First-principles data

1. Al₃AuRu₂ (space group #123): SevenNet-0 (machine-learned potential) V/N 14 Å³/atom
2. V4C2PS (space group P-6m2), neutral S vacancy, 32-atom cell: LAK electronic DOS in a window of about ±0.4 eV centered on the Fermi energy 0.534 states/eV per atom
3. MoW₃Se₄Te₄ (space group #187), neutral Se-on-Mo antisite (Se_Mo), 48-atom host supercell, chemical potentials taken from the elemental phases: r²SCAN+rVV10 formation energy 4.6 eV
4. Pb₃Ba, thin (0001)-oriented layer, thickness ≈ 14 Å, Sn substituted for the outermost Pb: PBEsol (remark: doubtful) electronic DOS in a window of about ±0.2 eV centered on the Fermi energy 0.534 states/eV per atom